Simulation summary

When monoclinic NiP<sub>2</sub> (space group C2/c) is calculated with derived from HSE06, and from the study of doping limits (r2SCAN, against HSE06's band edges), the doping-limit window width is 3.04 eV.
When HoH2Cl (space group R-3m) is calculated with derived from HSE06, and from the study of doping limits (r2SCAN+rVV10, against HSE06's band edges), the doping-limit window width is 1.81 eV.
When ordered Cd<sub>0.75</sub>Zn<sub>0.25</sub>O (space group Pmn2<sub>1</sub>) is calculated with derived from HSE06, and from the study of doping limits (r2SCAN, against HSE06's band edges), the doping-limit window width is 3.23 eV.
We ran derived from HSE06, and from the study of doping limits (r2SCAN+rVV10, against HSE06's band edges) on NaAlTe<sub>2</sub> (space group I4/mcm) and found that its doping-limit window width is 1.73 eV.
When Cd<sub>3</sub>BeS<sub>4</sub> (space group I-42m) is calculated with derived from HSE06, and from the study of doping limits (r2SCAN+rVV10, against HSE06's band edges), the doping-limit window width is 3.03 eV.
We ran derived from HSE06, and from the study of doping limits (r2SCAN, against HSE06's band edges) on Ba<sub>3</sub>Ti<sub>2</sub>O<sub>7</sub> (space group Fmm2) and found that its doping-limit window width is 3.56 eV.
We ran derived from HSE06, and from the study of doping limits (r2SCAN, against HSE06's band edges) on In<sub>5</sub>As<sub>3</sub>Se<sub>3</sub> (space group Pmm2) and found that its doping-limit window width is 0.95 eV.
When Cu2ZnSiTeS3 (space group Cm) is calculated with derived from HSE06, and from the study of doping limits (r2SCAN+rVV10, against HSE06's band edges), the doping-limit window width is 0.61 eV.